Simulation summary

[r²SCAN+rVV10] La4Lu (R-3m): formation energy = 0.02 eV/atom